Simulation summary

## amorphous InGaZnO4 (cooled at 3 K/ps), Ga atom (bonded to 4 O; 3.67 Å from the defect) at an O vacancy (charge +2; the missing O was bonded to 2 In, 1 Ga and 1 Zn; nearest metals In at 2.0 Å, Zn at 2.1 Å, Ga at 2.3 Å, In at 2.8 Å and In at 2.8 Å)
HSE06 on r2SCAN geometries results
remark: such values missed their lab check; a learned potential made the glass; includes a lasting rearrangement of the glass
C_Q(⁷¹Ga): -19.7 MHz

## non-crystalline In–Ga–Zn oxide with [In]:[Ga]:[Zn] = 2:3:1, Ga atom (bonded to 4 O; 3.04 Å from the defect) at interstitial H (charge -1; as H on metal; nearest metals Ga at 1.8 Å, In at 2.0 Å, Ga at 2.8 Å, Ga at 3.0 Å and Ga at 3.2 Å)
HSE06 on r2SCAN geometries results
remark: such values missed their lab check; a learned potential made the glass; usually not the lowest form at this charge
C_Q(⁷¹Ga): -14.2 MHz

## amorphous Ga₂O₃, Ga atom (bonded to 5 O; 3.05 Å from the defect) at an O vacancy holding one H (charge +1; as H on metal; the missing O was bonded to 3 Ga; nearest metals Ga at 1.8 Å, Ga at 2.0 Å, Ga at 2.3 Å, Ga at 3.1 Å and Ga at 3.2 Å)
LAK on r2SCAN geometries results
remark: such values missed their lab check; a learned potential made the glass
C_Q(⁷¹Ga): -13.2 MHz

## amorphous In-Ga oxide (In:Ga = 3:1), Ga atom (bonded to 5 O; 2.27 Å from the defect) at interstitial H (charge -1; as H on metal; nearest metals In at 1.7 Å, Ga at 2.3 Å, In at 3.0 Å, Ga at 3.2 Å and Ga at 3.2 Å)
HSE06 on r2SCAN geometries results
remark: such values missed their lab check; a learned potential made the glass; the structure isn't a minimum in HSE06; usually not the lowest form at this charge; includes a lasting rearrangement of the glass
C_Q(⁷¹Ga): -11.3 MHz

## Ga-Zn-O in the amorphous phase (Ga:Zn at. ratio 5:1), Ga atom (with a share of the trapped electrons; neighbours O at 1.87, 1.91 and 1.97 Å; nearest metal Ga at 2.43 Å; 1.85 Å from the defect) at an O vacancy holding one H (charge -1; as H on metal; the missing O was bonded to 3 Ga; nearest metals Ga at 1.6 Å, Ga at 1.8 Å, Ga at 2.1 Å, Ga at 3.4 Å and Ga at 3.4 Å)
DFT (r2SCAN) results
remark: such values missed their lab check; a learned potential made the glass; metals trap two of the electrons, and in HSE06 such forms are almost never as stable as charge +1
C_Q(⁷¹Ga): -30.6 MHz
EFG asymmetry parameter η: 0.40

## non-crystalline In–Ga–Zn oxide with [In]:[Ga]:[Zn] = 1:2:1, Ga atom (bonded to 4 O; 3.18 Å from the defect) at interstitial H (charge -1; as a hydroxyl; nearest metals Zn at 2.5 Å, Zn at 2.5 Å, Zn at 2.5 Å, Ga at 3.2 Å and Ga at 3.2 Å)
HSE06 on r2SCAN geometries results
remark: such values missed their lab check; a learned potential made the glass; metals trap two of the electrons, and in HSE06 such forms are almost never as stable as charge +1; includes a lasting rearrangement of the glass
C_Q(⁷¹Ga): 15.0 MHz

## non-crystalline In–Ga–Zn oxide with [In]:[Ga]:[Zn] = 4:2:3, Ga atom (with a share of the trapped electrons; neighbours O at 1.85, 1.96 and 1.98 Å; nearest metal Zn at 2.46 Å; 2.91 Å from the defect) at an O vacancy holding one H (charge -1; as H on metal; the missing O was bonded to 2 In and 1 Ga; nearest metals In at 1.9 Å, In at 2.1 Å, Ga at 2.9 Å, In at 3.1 Å and Ga at 3.2 Å)
DFT (r2SCAN) results
remark: such values missed their lab check; a learned potential made the glass; it may ionize in a larger cell; metals trap two of the electrons, and in HSE06 such forms are almost never as stable as charge +1; includes a lasting rearrangement of the glass
C_Q(⁷¹Ga): 28.0 MHz
EFG asymmetry parameter η: 0.61

## In-Ga-O in the amorphous phase (In:Ga at. ratio 1:1), Ga atom (bonded to 4 O; 3.50 Å from the defect) at an O vacancy holding two H (charge +2; as one H on metal and a hydroxyl; the missing O was bonded to 2 In and 1 Ga; nearest metals Ga at 1.9 Å, In at 2.3 Å, In at 2.3 Å, Ga at 3.6 Å and In at 3.7 Å)
LAK on r2SCAN geometries results
remark: such values missed their lab check; a learned potential made the glass
C_Q(⁷¹Ga): -19.0 MHz